Calculated properties

r²SCAN on r²SCAN+rVV10 geometries run on bare Ir(111), reacted GeCl4 (split into Cl3Ge (on Ir) and Cl (on Ir)), coverage 0.98 per nm² (remark: other products may be lower) finished: work function with the adsorbate = 5.33 eV
r²SCAN on r²SCAN+rVV10 geometries run on pristine molybdenum (110) substrate, intact adsorbed 1,3-dimethylimidazol-2-ylidene, adsorption density 0.89 nm⁻² finished: work function with the adsorbate = 3.44 eV